{"formula": "FePtCuNi2", "sg": "Pm", "case": "ordering with Pm symmetry, 47% of pairs unlike", "xc": "r2SCAN meta-GGA", "remark": "doubtful: it includes the strain energy of another functional's geometry", "E_form [eV/atom]": 0.0}
{"formula": "Ti2Co4ZnAl", "sg": "P4/mmm", "xc": "OFR2", "remark": "doubtful: it includes the strain energy of another functional's geometry", "E_form [eV/atom]": -0.4}